formula	symmetry	system	functional	remark	isotropic ¹⁷⁷Hf hyperfine coupling a [MHz]	axial ¹⁷⁷Hf hyperfine coupling b (A∥ = a + 2b) [MHz]
monoclinic hafnia	P21/c	Nb-on-Hf substitution (Nb(Hf)), charge -1, spin 1, about C1 symmetry, nucleus: Hf with 7 O at 2.06 to 2.25 Å, 3.38 Å from the atom with the most spin	DD-PBE0 on HSE06 geometries	hardly checked against measurements for such a metal; the isotropic part lacks core polarization	3.46	0.20